cubic pyrochlore Ca2Ta2O7, O-site H (next to 4 Ca), 1 in every 28 substituted / DFT-r2SCAN (remark: doubtful: the moment doesn't fit the electron count, so bands are partly filled on this k-mesh) / total magnetization of the cell 0.774 μB / max. atomic spin moment ms 0.133 μB